Task: estimate the r2SCAN ΔSCF on r2SCAN+rVV10 geometries result for an O atom (in C2H4O; bonded to C, and to Si of the surface; accepting an H bond from O) of reacted MeCHO (turned into C3H7O (with CH3 from the slab, on Si)) on α-cristobalite SiO2(101) with 2.4 OSiMe3 and 2.4 OH per nm² (coverage 0.61 per nm²) (remark: its lab check passed, but had no case like this; one of several forms of this termination; other products may be lower).
Answer: O 1s BE (vs. E_vac of the adsorbate-free surface, one-point calibration to experiment) 536.95 eV, O 1s binding energy shift relative to the substrate peak -0.32 eV, initial-state contribution to the substrate-referenced oxygen 1s binding-energy shift -0.08 eV and core-hole screening contribution to the O 1s BE shift relative to the substrate signal -0.24 eV

Task: estimate the r2SCAN ΔSCF on r2SCAN+rVV10 geometries result for a surface O atom (bonded to 3 Hf, and to Cl of the adsorbate; 1.1 Å below the adsorbate-free surface's top heavy atom) beside intact adsorbed ClF3 on hydroxylated monoclinic HfO2(-111), with 2.3 terminal OH and 2.3 bridging OH per nm² (coverage 0.76 per nm²) (remark: its lab check passed, but had no case like this; partly dissociated, with a bond stretched by over 18%; at best metastable, as a reacted form is lower).
Answer: O 1s BE (vs. E_vac of the adsorbate-free surface, one-point calibration to experiment) 536.17 eV, O 1s binding energy shift relative to the substrate peak 0.97 eV, initial-state contribution to the substrate-referenced oxygen 1s binding-energy shift 1.13 eV and core-hole screening contribution to the O 1s BE shift relative to the substrate signal -0.16 eV